Calculated properties

compound	symmetry	case	expt.	method	result
CrNb3Hf3N7	Cm	biaxial ε∥ = +1.5%, (010) plane	-	LDA	lattice parameter along the a axis 10.39 angstrom; lattice parameter b 3.083 angstrom; length of lattice vector c 9.395 angstrom; crystal density 10.68 g/cm³; average distance from each atom to its closest neighbor 2.121 angstrom; shortest Cr nearest-neighbour distance 1.978 angstrom
ZnSn2CaS4	P4mm	P = 2 GPa	-	r2SCAN+rVV10	lattice parameter along the a axis 4.785 angstrom; length of lattice vector c 7.679 angstrom; crystal density 4.449 g/cm³; average distance from each atom to its closest neighbor 2.583 angstrom; mean first-shell distance at the S site 2.607 angstrom
In6AsSb5	P3m1	biaxial ε∥ = +1%, (0001) plane	-	r²SCAN	lattice parameter along the a axis 4.634 angstrom; length of lattice vector c 22.31 angstrom; crystal density 5.495 g/cm³; average distance from each atom to its closest neighbor 2.801 angstrom; shortest Sb nearest-neighbour distance 2.834 angstrom; distance from antimony to the furthest atom in its first coordination sphere 2.850 angstrom
Al5W	P6322	+1.6% uniaxial strain parallel to [0001]	unstrained Al5W (P63): density 5.742 g/cm³ (X-ray)	r²SCAN	lattice parameter along the a axis 4.851 angstrom; length of lattice vector c 8.967 angstrom; crystal density 5.793 g/cm³; average distance from each atom to its closest neighbor 2.761 angstrom; shortest Al nearest-neighbour distance 2.759 angstrom; distance from aluminum to the furthest atom in its first coordination sphere 2.833 angstrom
Al2GaAs3	P3m1	biaxial ε∥ = -1%, (11-20) plane	-	r²SCAN	lattice parameter along the a axis 3.989 angstrom; length of lattice vector c 19.45 angstrom; crystal density 4.285 g/cm³; average distance from each atom to its closest neighbor 2.438 angstrom; shortest Ga nearest-neighbour distance 2.439 angstrom; distance from gallium to the furthest atom in its first coordination sphere 2.454 angstrom
ordered Sn0.5Ge0.5O	P4/nmm	biaxial ε∥ = +3%, (001) plane	-	r2SCAN+rVV10	lattice parameter along the a axis 3.792 angstrom; length of lattice vector c 8.927 angstrom; crystal density 5.778 g/cm³; average distance from each atom to its closest neighbor 2.169 angstrom; shortest Sn nearest-neighbour distance 2.222 angstrom; distance from tin to the furthest atom in its first coordination sphere 2.222 angstrom
rock-salt LiI	-	P = 1 GPa	LiI (Fm-3m) at ambient pressure: density 4.06 g/cm³ (298 K); LiI (rock salt, Fm-3m) at ambient pressure: a = 6 Å (X-ray diffraction)	GGA-PBE	lattice parameter along the a axis 5.931 angstrom; crystal density 4.261 g/cm³; average distance from each atom to its closest neighbor 2.965 angstrom; shortest I nearest-neighbour distance 2.965 angstrom; distance from iodine to the furthest atom in its first coordination sphere 2.965 angstrom; change in cell volume -4.417 %
WNb3S8	Cmmm	P = 6 GPa	-	r²SCAN	lattice parameter along the a axis 8.335 angstrom; lattice parameter b 8.368 angstrom; length of lattice vector c 6.539 angstrom; crystal density 5.236 g/cm³; average distance from each atom to its closest neighbor 2.380 angstrom; mean distance between the sulfur site and the 3 closest atoms 2.404 angstrom